[GLLB-SC] Sr2SnB6S12 (space group Cc): calculated Eg (GLLB-SC) = 3.73 eV